Q: What does LDA give for MgHgSe2 (space group R3m) (+1% biaxial strain in the (10-10) plane)?
A: The strain-induced change in total energy is 1.084 meV per atom and the mean biaxial stress (tension positive) is 0.664 GPa.